| formula | case | functional | net spin on all the Ga atoms [electrons] | net spin on all the In atoms [electrons] | net spin on all the N atoms [electrons] |
|---|---|---|---|---|---|
| gallium(III) nitride | substitutional In impurity at the Ga site complexed with a N vacancy defect, net charge +2, electron spin 1/2, roughly Cs local symmetry | r2SCAN on HSE06 geometries | 0.34 | 0.23 | 0.42 |